Task: estimate the DFT-r2SCAN result for a Zn atom (bonded to 4 O and 1 H; to 4 O without the defect; 1.74 Å from the defect) at interstitial H (charge -1; as H on metal; nearest metals Zn at 1.6 Å, Zn at 1.7 Å, Ga at 2.5 Å, Ga at 2.8 Å and In at 3.5 Å) in amorphous InGaZnO4 (a-InGaZnO4) (remark: such values missed their lab check; a learned potential made the glass; usually not the lowest form at this charge; includes a lasting rearrangement of the glass).
Answer: ⁶⁷Zn NQCC (C_Q) 27.0 MHz and asymmetry parameter η of the electric field gradient tensor 0.64